We ran PBEsol on EuAuAg (C2/m) and found that its mean Eu-site bond distance (CN = 16) is 3.422 angstrom.